r2SCAN+rVV10 run on barium zirconium telluride BaZrTe3 [Pnma, #62] finished: ρ = 6.06 g/cm³, ΔE vs. competing phases = -2 meV/atom, cohesive energy of the solid = 4.63 eV atom⁻¹